Computed values

LDA gives a (11-20)-oriented surface of hexagonal vanadium digermanide in P6_222, No. 180 (thickness t = 4.0 Å) (remark: doubtful: it includes the strain energy of another functional's geometry) a surface energy per unit area of 1.44 J m⁻².
HSE06 gives chlorine incorporated on the tellurium sublattice (site 3 of 3) in rhombohedral magnesium telluride in R3m, No. 160 (1 out of 12) a calculated largest energy gap near the Fermi level of 2.399 eV and a calculated E_gap (HOMO-LUMO) of 0.000 eV. In the lab, undoped MgTe (zincblende, F-43m) shows a band gap of 3.4 eV (direct, low temperature).